Simulation summary

GGA-PBEsol run on Ta2WMoC4 (Amm2, orthorhombic), +1.5% biaxial strain parallel to (010) finished: density of states within about 0.2 eV of the Fermi energy = 0.619 states/eV per atom, strain energy = 11.01 meV atom⁻¹, average in-plane stress (σ_xx + σ_yy)/2 (tensile > 0) = 10.58 GPa
r²SCAN run on Zr4Ge3Sn (P3m1, trigonal) finished: density of states within about 0.2 eV of the Fermi energy = 0.554 states/eV per atom
GGA-PBE run on AgSbS2 (Pmmm, orthorhombic), +2.4% equibiaxial strain in (001), other strain components zero finished: density of states within about 0.2 eV of the Fermi energy = 0.560 states/eV per atom, mean magnitude of the group velocity on the Fermi surface = 5.071 10⁵ m/s
LDA run on CuZn3Sn2 (Pmm2, orthorhombic), +1% biaxial strain parallel to (100) finished: density of states within about 0.2 eV of the Fermi energy = 0.292 states/eV per atom, average in-plane stress (σ_xx + σ_yy)/2 (tensile > 0) = 1.721 GPa
GGA-PBE run on ZrSnS2Se2 (Cm), -2.4% biaxial strain in the (100) plane finished: density of states within about 0.2 eV of the Fermi energy = 0.133 states/eV per atom
GGA-PBEsol run on TaAs2 (I4/mmm, tetragonal) finished: density of states within about 0.2 eV of the Fermi energy = 0.439 states/eV per atom, mean magnitude of the group velocity on the Fermi surface = 9.030 10⁵ m/s, arithmetic mean of the Voigt and Reuss shear moduli = 92.00 GPa, isotropic Young's modulus in the Voigt–Reuss–Hill (VRH) scheme = 231.6 GPa, elastic stiffness c11 = 268.1 GPa, elastic stiffness c12 = 123.7 GPa
LDA run on bcc Fe (Im-3m) finished: density of states within about 0.2 eV of the Fermi energy = 0.905 states/eV per atom, mean magnitude of the group velocity on the Fermi surface = 4.214 10⁵ m/s, spin polarization ratio near the Fermi energy = 45.53 %, highest spin moment of any atom = 2.192 Bohr magnetons; vs experimental value: ordered moment = 2.18 μB (for Fe, net of 3d and 4s parts, neutron diffraction)
GGA-PBEsol run on SrRuO3 (Cmcm, orthorhombic) finished: density of states within about 0.2 eV of the Fermi energy = 0.560 states/eV per atom, total energy with respect to the Imma structure = 29.57 meV atom⁻¹
optB88-vdW run on IrCoSi4 (R-3m), at 1.5 GPa finished: density of states within about 0.2 eV of the Fermi energy = 0.371 states/eV per atom
GGA-PBE run on Ru4Pd3 (R3, rhombohedral), at 10 GPa finished: density of states within about 0.2 eV of the Fermi energy = 1.235 states/eV per atom
GGA-PBEsol run on TaWRh3Co3 (P-4m2, tetragonal) finished: density of states within about 0.2 eV of the Fermi energy = 0.827 states/eV per atom, spin polarization ratio near the Fermi energy = 2.76 %, highest spin moment of any atom = 0.081 Bohr magnetons
PBE+D3(BJ) run on Na4PNF2 (P3m1), at 9 GPa finished: density of states within about 0.2 eV of the Fermi energy = 0.148 states/eV per atom
LDA run on fluorite-type NiSi2, uniaxially strained by -4.5% along [001] finished: density of states within about 0.2 eV of the Fermi energy = 0.287 states/eV per atom, mean magnitude of the group velocity on the Fermi surface = 6.608 10⁵ m/s
GGA-PBEsol run on SrNb2C2 (P2/m, monoclinic), +2% biaxial strain parallel to (010) finished: density of states within about 0.2 eV of the Fermi energy = 0.675 states/eV per atom, strain energy = 10.38 meV atom⁻¹, average in-plane stress (σ_xx + σ_yy)/2 (tensile > 0) = 4.755 GPa
LDA run on Zr2Ti3N5 (R-3m), +3% shear strain between [0001] and [1-100] finished: density of states within about 0.2 eV of the Fermi energy = 0.375 states/eV per atom, strain energy = 6.416 meV atom⁻¹, shearing stress (τ) = 6.809 GPa
GGA-PBE run on TiNi2AuZn2 (P4mm, tetragonal), -0.8% biaxial strain parallel to (100) finished: density of states within about 0.2 eV of the Fermi energy = 0.740 states/eV per atom, average in-plane stress (σ_xx + σ_yy)/2 (tensile > 0) = -0.579 GPa